With LAK on r2SCAN geometries, we obtain for an In atom (with a share of the trapped electrons; neighbours O at 2.11, 2.25 and 2.32 Å; nearest metal Ga at 3.12 Å; 3.23 Å from the defect) at interstitial H (charge -1; as a hydroxyl; nearest metals Ga at 2.3 Å, Ga at 2.4 Å, Ga at 3.0 Å, Ga at 3.0 Å and Ga at 3.1 Å) in reduced-density amorphous InGaZnO$_{4}$ (ρ = 5.53 g cm⁻³) (remark: such values missed their lab check, which had only other elements; a learned potential made the glass; metals trap two of the electrons, and in HSE06 such forms are almost never as stable as charge +1; includes a lasting rearrangement of the glass) a C_Q (e²qQ/h) of ¹¹⁵In of 216 MHz and an EFG asymmetry parameter η of 0.80.